According to r2SCAN + SOC, La₂PdPtO₆ (space group C2/m) has a valence-band spin splitting of 0.00 meV, a valence-band spin-splitting constant of 0.00 eV Å, a CB spin splitting of 0.00 meV and a conduction-band spin-splitting constant α of 0.00 eV Å.
According to r2SCAN + SOC, K3Co(CN)6 (space group P21/c) has a valence-band spin splitting of 0.00 meV, a valence-band spin-splitting constant of 0.00 eV Å, a CB spin splitting of 0.00 meV and a conduction-band spin-splitting constant α of 0.00 eV Å.
According to r2SCAN + SOC, MgAu₂(SO₄)₄ (space group Fdd2) has a valence-band spin splitting of 0.00 meV and a CB spin splitting of 0.00 meV.
According to r2SCAN + SOC, colemanite (CaB₃O₄(OH)₃·H₂O) has a valence-band spin splitting of 0.00 meV, a valence-band spin-splitting constant of 0.00 eV Å, a CB spin splitting of 0.00 meV and a conduction-band spin-splitting constant α of 0.00 eV Å.